Compound, Symmetry, Functional, G [GPa], Modulus of elasticity [GPa]
NaFe(SeO3)2, "Pna21, #33", r2SCAN+U, 26, 66
La3CSb, P4/mbm, r2SCAN meta-GGA, 34, 87
Na2Zn2Se3, "C2/c, #15", r2SCAN meta-GGA, 18, 47
HgAs2O6, "P-31m, #162", r2SCAN meta-GGA, 45, 122
Al2Ge2O7, "C2/c, #15", r2SCAN+rVV10, 67, 170
Ni15Zn4Al, "P4/mmm, #123", r2SCAN meta-GGA, 82, 216
Ge3Se4, "C2/m, #12", r2SCAN+rVV10, 25, 66
Y5Tl2Te2, "Cmce, #64", r2SCAN meta-GGA, 30, 79
BiAl2S4, "P4/nnc, #126", r2SCAN meta-GGA, 21, 50
namansilite (NaMnSi2O6), -, r2SCAN+U, 70, 177
TiMoAl6, "P4/mmm, #123", DFT (PBEsol), 95, 230
Ta2BS, "P63/mmc, #194", r2SCAN meta-GGA, 128, 318
Rb2Al2Sb2O7, "P-3m1, #164", r2SCAN+rVV10, 28, 71
Sr16Mn7GeMo8O48, "P-1, #2", r2SCAN+U, 60, 156
Gd2MoO6, "C2/c, #15", r2SCAN+U+rVV10, 57, 148
Sr(N3)2, "Fddd, #70", r2SCAN+rVV10, 20, 52